1. Hf2N2S (Immm), neutral S vacancy, 25-atom cell: PBEsol average nearest-neighbor outward relaxation at the defect site -0.001 Å, largest displacement magnitude among host-lattice atoms 0.102 Å